Computed values

rhombohedral AgNaSn2Cl6 (R3) was studied in SevenNet-0 (machine-learned potential), where its softest optical mode frequency at q = 0 (negative if unstable) equals 28.66 cm^-1.